Calculated properties

With MEAM (force field), we obtain for W4Ni9 [R-3m] (remark: doubtful: it relaxed to a cell whose proportions differ from the given one's by over 8%) an elastic modulus C$_{44}$ of 241.4 GPa, a polycrystalline Poisson's ratio ν (Hill average) of -0.121, a speed of sound (longitudinal, polycrystalline) of 7.874 km s⁻¹, a polycrystalline transverse sound velocity of 5.861 km s⁻¹ and a Debye temperature from elastic constants of 810.1 K.

With PET-OMat-S (machine-learned potential), we obtain for HfTi2Zn3 [P4/mmm] a formation enthalpy of -0.2 eV atom⁻¹.

With r2SCAN, we obtain for UIr3 [Pm-3m] a formation enthalpy of -0.7 eV atom⁻¹.

With vdW-DF3-opt2, we obtain for Tl$_\text{In}$ in SrPt$_{4}$In [F$\bar{4}$3m] (sublattice concentration 1/4) (remark: doubtful: it includes the strain energy of another functional's geometry) a substitution energy E$_{sub}$ of 0.3 eV.

Calculations on Sc2Ir [Fd-3m] with vdW-DF-cx yield a D(E) averaged from about 0.4 eV below to about 0.4 eV above E$_{F}$ of 0.804 states/eV per atom.

With PBEsol, we obtain for RuPtCoAl3 [P4mm] a D(E) averaged from about 0.4 eV below to about 0.4 eV above E$_{F}$ of 0.380 states/eV per atom, a spin polarization near the Fermi level of 0.68 % and a largest local spin magnetic moment μ$_{spin}$ of 0.301 μB.

Calculations on Y$_{2}$Sb(010) surface [Pnma] (t$_{film}$ = 8.6 Å) with r2SCAN yield an electron work function of 3.3 eV.

With HSE06, we obtain for neutral Va$_\text{N}$ (site 4 of 4) in Ba$_{2}$NbN$_{3}$ [C2/c] (pure-element reservoirs, 24-atom supercell) (remark: doubtful: it includes the strain energy of another functional's geometry) an energy of formation of 3.4 eV.

Calculations on SnS(001) surface [P4/nmm] (t$_{film}$ = 11.8 Å) with PBEsol yield an electron affinity (EA) of 3.4 eV. Experimentally, SnS (Pnma) has an electron affinity of 3.65 eV (single crystal, 300 K, XPS and IPES).

With r2SCAN, we obtain for Ti$_{3}$Ir$_{2}$NiGa$_{3}$(10$\bar{1}$0) surface [P$\bar{6}$2m] (t$_{film}$ = 18.4 Å) an electron work function of 4.3 eV.

With HSEsol, we obtain for neutral Rh$_\text{La}$ in La$_{2}$Rh$_{3}$Al [R$\bar{3}$m] (cell size N$_{atoms}$ = 24) a D(E) averaged from about 0.4 eV below to about 0.4 eV above E$_{F}$ of 0.354 states/eV per atom.

Calculations on Ca$_\text{Sn}$ in cubic Nb$_{3}$Sn (sublattice concentration 1/8) with PBEsol yield a D(E) averaged from about 0.4 eV below to about 0.4 eV above E$_{F}$ of 1.109 states/eV per atom.